When I bound to the Si vacancy in nickel monosilicide (NiSi) (Pnma) (6 Ni and 3 Si around the iodine atom) is calculated with r²SCAN, the q_Bader(I) is -0.01 e and the volume of the I atom's Bader basin is 19.2 Å3.